First-principles data

When a (103)-oriented C2HfNb2 surface in Immm, no. 71 is calculated with r²SCAN (remark: on (103), O nearest to Hf and Nb, H to Hf), the energy barrier for H2O dissociation from the molecularly adsorbed state (r²SCAN) is 0.26 eV and the ETS for H2O dissociation in r2SCAN is -0.5 eV.